First-principles data

| Formula | System | Theory | Remark | Result |
|---|---|---|---|---|
| AlN(0001), with three F for every four top Al atoms | surface Al atom (bonded to 3 N, and to O of the adsorbate; 1.9 Å below the adsorbate-free surface's top heavy atom; one of 2 alike) beside intact adsorbed acetic acid, coverage 1.00 per nm² | r²SCAN on r²SCAN+rVV10 geometries | the slab has an unscreened polarization field; a bond of the surface opens | Bader charge of Al (ground state) 2.41 e; Bader charge of Al (with the core hole, counting its charge) 2.73 e; range of the initial-state Al 2p3/2 shifts over the like atoms (highest less lowest) 0.15 eV |
| Si4O5N2 on Si(001) | Si dangling bond (backed by three Si, a model of the Pb1 centre) near the interface, 1.0 Å into the Si from interface 2, total charge 0, reaction: Si-F → bare Si + F in a nearby bond | HISS | one path at one site in one model; the bonds that change differ from those named; may include a change elsewhere in the stack; the end is hardly a minimum; the products have a lower arrangement; not checked against measurements | reverse barrier 0.01 eV; reaction energy (final less initial state) 2.61 eV |